First-principles data

crystal  space group  case  functional  remark  result
fluorine substituting for oxygen in amorphous indium gallium zinc oxide (In:Ga:Zn = 2:1:1)  -  in place of an O atom that was bonded to two Zn (1.91, 1.95 Å) and two In (2.18, 2.28 Å)  DD-PBE0  a learned potential made the glass; not checked against measurements; one site in one model; includes a lasting rearrangement of the glass  (−1/+1) transition level below the conduction band -0.76 eV
gas-phase reaction HfCpCl3 + Si(OH)(OSiH3)3 → Hf(OSi(OSiH3)3)CpCl2 + HCl  -  second reactant: a molecular model of a lone silanol; surface modeled: silica  PBE0-D3(BJ)//ωB97X-D3(BJ)  not checked against measurements; the saddle lies below the separated products  activation enthalpy ΔH‡ at 298 K for the singlet pathway from isolated reactants -11.8 kJ/mol
bare (111) face of copper  -  reaction Ti(NMe2)4 → Ti(NMe2)3* + NMe2* (Ti(NMe2)4 = tetrakis(dimethylamido)titanium), A = 0.88 nm² per cell  r2SCAN+rVV10  crowded by its periodic images  q_Bader of the reacting Ti atom at the transition state 1.91 e; q_Bader of the reacting N atom at the transition state -1.11 e
reduced-density amorphous InGaZnO4 (ρ = 5.24 g cm⁻³)  -  Ga atom (neighbours O at 1.81, 1.84 and 1.92 Å; nearest metal In at 2.99 Å; 1.82 Å from the defect) with the most spin in its sphere at an O vacancy (charge +1; the missing O was bonded to 2 Ga and 1 Zn; nearest metals Ga at 1.8 Å, Ga at 1.8 Å, Zn at 2.2 Å, Ga at 3.2 Å and In at 3.4 Å)  LAK on r2SCAN geometries  not checked against measurements; a learned potential made the glass; the isotropic part lacks core polarization; this form is never the stable one in HSE06  isotropic hyperfine coupling a_iso of gallium-69 1244 MHz; principal hyperfine parameter A_ii(⁶⁹Ga), smallest by absolute value 1185 MHz; intermediate-magnitude principal component of the gallium-69 hyperfine interaction 1190 MHz; principal ⁶⁹Ga hyperfine coupling constant of largest magnitude 1357 MHz
rhodium–rhenium neutral-atom pair in isolation  -  zero of energy at infinitely separated atoms, lowest electronic state obtained  scalar-relativistic CCSD(T)  not checked against measurements  interaction energy at a separation of 0.4 Å 7630.2 eV
c-elemental silicon  -  Sb_Si-Va_Si pair, charge 0, spin 1/2, about Cs symmetry, nucleus: Si with 4 Si at 2.36 Å, 5.92 Å from the atom with the most spin  PBEsol on HSE06 geometries  the ground state is unsure  spin density integrated over the atom's Voronoi cell 0.016 electrons
a free-standing (110) film of 4 cation layers cut from α-PbO2-type (Pbcn) TiO2  -  indexed on a 4.5 × 5.5 × 4.9 Å cell, bare  one-shot HSE06 on r2SCAN+rVV10 orbitals and geometries  not checked against measurements; one-shot gaps come out too wide in this compound; the k-mesh can miss a band edge  EA (average of both surfaces) 3.67 eV; theoretical VBM–CBM gap (counting any surface states) 4.5 eV
solid Al2(C6H9F3NO)2(Me)4 (C6H9F3NO has SMILES CC(C)(C)N=C([O-])C(F)(F)F)  -  ordered representation of a disordered molecular crystal, in space group P21/c, primitive cell containing 2 formula units  rev-vdW-DF2  -  mean Al-N bond length 2.193 angstrom; mean Al-O bond length 2.007 angstrom; mean Al-C bond length 1.969 angstrom; min. intermol. H-H dist. 2.16 angstrom; shortest intermolecular carbon–hydrogen contact distance 2.83 angstrom; shortest intermolecular fluorine–hydrogen contact distance 2.66 angstrom
bare Ru(0001)  -  dichlorobis(cyclopentadienyl)hafnium adsorbed on a full inhibitor layer of bis(dimethylamino)dimethylsilane (bound by SiMe2(NMe2)2 → SiC6H17N2* + ½ H2; 1.9 per nm²), less one molecule per cell,, 1.57 nm² cell  transition-state theory on rev-vdW-DF2//r2SCAN+rVV10  not checked against measurements; with estimated vibrations  Arrhenius parameter E_a of molecular desorption at 250 °C 1.09 eV; base-10 logarithm of the rate constant for desorption of the intact molecule in s⁻¹ at 150 °C 6.1; base-10 logarithm of the rate constant for desorption of the intact molecule in s⁻¹ at 250 °C 8.6; base-10 logarithm of the rate constant for desorption of the intact molecule in s⁻¹ at 350 °C 10.3
(101) face of alpha-cristobalite SiO2 carrying 4.9 hydroxyls per square nanometre as single silanols  -  Cl atom (in Cl4H2NSi2; bonded to Si; Cl-Si 2.05 Å) of the adsorbed product of the step O-Si(SiCl3)Cl2* + NH3 → O-Si(SiCl3)Cl(NH2)* + HCl (earlier: Si2Cl6 binds at O-H and loses Cl as HCl; SiCl3 = trichlorosilyl), adsorbed at a surface density of 0.61 × 10¹⁴ per cm²  r2SCAN ΔSCF on r2SCAN+rVV10 geometries  not checked against measurements; the product may have lower forms  Cl 2p3/2 binding energy shift relative to Cl bonded to Si in gas-phase Si2Cl6 -0.74 eV; Cl 2p3/2 initial-state shift vs. Si-bound Cl in Si2Cl6(g) -0.22 eV; final-state term of ΔBE(Cl 2p3/2) vs. gas-phase Si2Cl6 (reference Cl bonded to Si) -0.52 eV
ferroelectric LiNbO3  R3c  Mg on Nb's site  r2SCAN  the spin is unsure  number of unpaired spins in charge state +2 1; number of unpaired spins in charge state +1 0.0; number of unpaired spins in charge state -3 0.0; Mg local moment for q = +2 (PAW sphere) 0.00 μB
polar orthorhombic (Pca21) HfO2 with Yb on 18.8% of the cation sites and compensating vacancies on 4.69% of the O sites  -  unstressed, one Hf26Yb6O61 special quasi-random structure, single-domain, long axis labelled 1, positive 3 along the polarization relative to the fluorite parent phase  r2SCAN+rVV10  the polar phase is strongly distorted; a more distorted form of the stress-free polar phase is lower  piezoelectric tensor component e33 at fixed internal coordinates 0.37 C/m²; internal-relaxation part of the piezoelectric stress coefficient e33 0.00 C/m²; C33 (clamped-ion) 445 GPa
non-crystalline In-Zn oxide of metal composition In:Zn = 1:1  -  O atom (bonded to 2 In and 2 Zn; 2.93 Å from the defect) at an O vacancy (charge +2; the missing O was bonded to 3 In; nearest metals In at 1.9 Å, In at 2.1 Å, In at 2.6 Å, Zn at 2.9 Å and Zn at 3.3 Å)  r2SCAN  not checked against measurements; a learned potential made the glass; without the cell's charged background, about 0.2 eV higher per unit of positive charge; with the core hole its sign may differ  O 1s binding energy shift without final-state effects, relative to the O average in the defect-free film 0.14 eV; defect-induced initial-state shift in the O 1s binding energy of the same atom -0.14 eV
β-Si3N4(0001) with 6.0 NH2 and 6.0 NH per nm²  -  surface N atom (bonded to 2 H and Si, and to Ti of the adsorbate; level with the adsorbate-free surface's top heavy atom) beside intact adsorbed TiF4, coverage 0.67 per nm²  r2SCAN+rVV10  -  bond distance R(N–H) 1.02 angstrom; bond distance R(N–Si) 1.80 angstrom; surface–adsorbate N–Ti bond length 2.13 angstrom
Si–O bond scission by water in the low-k SiOCH cluster model Si(CH3)2(OH)–OSi(OH)3 under aqueous conditions  -  pure water, 3 explicit water molecules added, via the associative pathway  LC-ωPBE-D3(BJ)/SMD//B3LYP-D4  this method missed its lab check  overall free-energy barrier ΔG‡ (25 °C, largest climb from the reactants or any earlier minimum) 130.2 kJ/mol; log10 of the per-bond transition state theory rate in s⁻¹ at 25 °C in pure H2O -10.0
H solutes at the symmetric Σ11 (113)[1-10] tilt boundary in fcc Ir  -  interstitial, 8.16 solute atoms/nm²  PBEsol + Landauer transport  the same calculation in r2SCAN missed its lab check on pure metals' clean boundaries; may not be converged  increase in resistance-area product over the clean boundary 0.025 fΩ m²; specific resistance 0.304 fΩ m²; R̄ 38.4 %; G/A (Landauer) 1.263 ×10¹⁵ S/m²
wurtzite GaN  P63mc  interstitial N, net spin 2 μB at charge +1 and 1 μB at charge 0  HISS  such barriers missed their lab check, and real ones can be far lower  classical electron capture barrier at charge +1 from the configuration coordinate diagram 0.21 eV; Marcus barrier height for electron trapping at the defect with charge +1 0.12 eV; classical h⁺ capture barrier (CCD curve crossing, q_initial = 0) 0.43 eV; ΔE_b for h⁺ capture (Marcus), initial charge state 0 0.49 eV
wurtzite aluminium nitride  P63mc, No. 186  Na_Al, charge -2, defect conc. 1E20 cm-3, w/o free-carrier scattering  r2SCAN + T-matrix and Boltzmann transport  this method missed its lab check on dopants that give free carriers; the defect's scattering is probably a little low  mean phonon-defect scattering rate τ⁻¹ at a frequency of 2 THz 0.50 ns⁻¹; mean phonon-defect scattering rate τ⁻¹ at a frequency of 3 THz 2.8 ns⁻¹; mean phonon-defect scattering rate τ⁻¹ at a frequency of 4 THz 12 ns⁻¹; mean phonon-defect scattering rate τ⁻¹ at a frequency of 6 THz 180 ns⁻¹; mean phonon-defect scattering rate τ⁻¹ at a frequency of 8 THz 110 ns⁻¹; mean phonon-defect scattering rate τ⁻¹ at a frequency of 12 THz 100 ns⁻¹
NaCl-type AlN with 12.5% Zn and 12.5% Zr substitution on the cation sublattice  -  zero stress, one Al36Zn6Zr6N48 special quasirandom structure (SQS)  HSE06 on r2SCAN+rVV10 geometries  the same calculation in r2SCAN+rVV10 missed its lab check  ΔE relative to wurtzite 267.6 meV per formula unit
carbon atom occupying an interstitial hole at the Σ3 (111)[1-10] symmetric tilt CSL boundary in CsCl-structure RhAl  -  A = 0.61 nm² per solute  r2SCAN  not checked against measurements  minimum segregation energy over all sites, referenced to an interstitial site in bulk RhAl (negative = attractive) -2.16 eV
nitrogen substituting for oxygen in amorphous indium gallium zinc oxide (In:Ga:Zn = 3:1:1)  -  on a threefold-coordinated O site with In neighbors at 2.06, 2.06 and 2.17 Å in the pristine host  HSE06  a learned potential made the glass; not checked against measurements, and a related check on crystals missed; a single hole may be bound too weakly; one site in one model  effective correlation energy U 0.10 eV
decomposition of surface-bound OSiO to SiO* and O* on Ru/Si-terminated CsCl-type RuSi (110)  -  -  harmonic transition-state theory on RPBE//rev-vdW-DF2  a pose that displaces a surface atom is lower  log10 of the backward rate constant in site⁻¹ s⁻¹ at 300 °C and unit coverages 7.7
amorphous In-Ga-Zn oxide (In:Ga:Zn = 1:2:1)  -  18 In atoms, defect-free, quenched sample 3  r2SCAN  such values missed their lab check, which had only other elements; a learned potential made the glass  average absolute nuclear quadrupole coupling constant C_Q of ¹¹⁵In across all sites 221 MHz; ¹¹⁵In QCC C_Q (mean magnitude over the 7 atoms with an oxygen coordination number of 5) 219 MHz; ¹¹⁵In QCC C_Q (mean magnitude over the 11 atoms with an oxygen coordination number of 6) 222 MHz
bond scission of adsorbed Al(CH3)2F that gives Al(CH3)F* and CH3* on the Al-terminated (110) surface of Al3Ta  -  -  harmonic transition-state theory on RPBE//rev-vdW-DF2  the saddle has no imaginary mode on a rigid slab  log₁₀ of the forward rate constant k_f (s⁻¹) at 200 °C 8.8; log₁₀ of the forward rate constant k_f (s⁻¹) at 300 °C 9.6; log₁₀ of the forward rate constant k_f (s⁻¹) at 400 °C 10.1; log10 of the backward rate constant in site⁻¹ s⁻¹ at 300 °C and unit coverages 8.9; log10 of the reaction probability per gas-surface collision at 300 °C -2.6
monoclinic HfO2  P21/c  P on Hf's site, in its lowest form at each charge  HSE06  not checked against measurements  (+1/-1) charge transition level above the VBM at -1.5% hydrostatic volume change 3.218 eV; (+1/-1) charge transition level above the VBM at +1.5% hydrostatic volume change 3.182 eV; CTL (+1/-1) referenced to the valence band edge, -2% in-plane biaxial strain on (001) 3.357 eV; CTL (+1/-1) referenced to the valence band edge, +2% in-plane biaxial strain on (001) 3.143 eV; ε(+1/-1) − E_VBM under [100] uniaxial stress at -1% strain 3.222 eV; ε(+1/-1) − E_VBM under [100] uniaxial stress at +1% strain 3.159 eV
gaseous Mo(allyl)⁻  -  quintet, anion of: (allyl)molybdenum  PBE0-D3(BJ)//ωB97X-D3(BJ)  the triplet is spin-contaminated, so the true gap may differ much; a ground state's spin is unsure  electronic energy of the S = 1 state relative to the S = 2 state 0.16 eV
dissociative (e,2e) reaction of gas-phase AsH2(CF3) leading to neutral AsH(CF3) and the H⁺ ion  -  -  ωB97M-V//ωB97X-D3(BJ)  not checked against measurements  minimum energy thermochemically required for the reaction at 0 K 16.56 eV
bare GaAs(110)  -  O atom (in ClMoO2; bonded to Mo, and to Ga of the surface; one of 2 alike) of the adsorbed product of the step MoO2Cl2 → MoO2Cl* + Cl*, coverage 0.74 per nm²  PBEsol ΔSCF on r2SCAN+rVV10 geometries  not checked against measurements; the product may have lower forms; less sure, as electrons probably drifted into a level that the hole pulls down  O 1s binding energy shift relative to O bonded to Mo in gas-phase MoO2Cl2 -2.40 eV
dissociative ionization of gas-phase NiCl(NH2) by electron impact to give Ni(NH2)⁺ + Cl + 2e⁻  -  -  r2SCAN-D4//ωB97X-D3(BJ)  not checked against measurements  minimum energy thermochemically required for the reaction at 0 K 12.02 eV
single-atom F adsorbate on free-standing penta-PdS2 monolayer  -  -  HSE06  such sites, shapes and spins missed their lab check  net spin magnetic moment (q = +1) 0.0 μB; shortest F–S bond length, charge state +1 1.60 angstrom; height of fluorine above the surface atomic plane of the 2D layer (charge state +1) 1.35 angstrom; Bader partial charge on the F atom, cell charge +1 -0.67 e; net spin magnetic moment (q = 0) 1 μB; shortest F–S bond length, charge state 0 1.72 angstrom
the gas-phase dissociative ionization e⁻ + CoCl2(OH) → CoCl(OH)⁺ + Cl + 2 e⁻  -  -  B2GP-PLYP-D3(BJ)//ωB97X-D3(BJ)  not checked against measurements  minimum energy thermochemically required for the reaction at 0 K 11.85 eV
a regular Si-O bond near the interface of SiO2 on the polar faces of 4H-SiC  -  0.1 Å into the amorphous SiO2 from interface 1, the Si face, (0001), of 4H-SiC against SiO2, total charge 0, reaction: Si-O + H2 → Si-H + H-O  r2SCAN+rVV10  one path at one site in one model; the reactants have a lower arrangement; not checked against measurements  energy of the reaction-path starting point relative to the neutral site and H2 at infinite separation 1.15 eV